formula  symmetry  case  functional  remark  result
surface reaction cyclo[CH2CH2CH2CH2CHCH]* → cyclo[CH2CH2CH2CHCHCH]* + H* over the Al-terminated (100) plane of RuAl  -  -  rev-vdW-DF2  -  d_TS(C-H), breaking bond 1.72 Å; rigid-slab imaginary frequency at the first-order saddle point, given as a positive number 622 1/cm; net Bader charge of the adsorbate at the transition state -1.54 e; zero-point vibrational energy correction to the forward reaction barrier -0.14 eV
am-Ga2O3  -  O atom (bonded to 3 Ga; 2.90 Å from the defect) at an O vacancy (charge 0; the missing O was bonded to 3 Ga; nearest metals Ga at 1.6 Å, Ga at 1.6 Å, Ga at 1.9 Å, Ga at 3.4 Å and Ga at 3.5 Å)  LAK on r2SCAN geometries  such values missed their lab check; a learned potential made the glass  ¹⁷O quadrupole coupling constant (C_Q) 5.88 MHz
cubic Li2AuIn  F-43m  -  r2SCAN + SOC + Boltzmann transport  the same calculation in r2SCAN missed its lab check  λ_mfp at 295 K, from ρλ/ρ_e-ph 10.7 nm; current-weighted electron MFP at 295 K 11.0 nm
a free-standing (110) film of 6 cation layers cut from tetragonal (P42/nmc) HfO2  -  indexed on a 3.6 × 3.6 × 5.2 Å cell, with 1 H2O taken up on each face per 26 Å² cell  HSE06 on r2SCAN+rVV10 geometries  not checked against measurements; it may have no barrier to the lower form; the bare film was held to its symmetry; sensitive to the arrangement of H; only metastable  change in ionization potential relative to the bare film (from the bulk VBM, averaged over both surfaces) -0.99 eV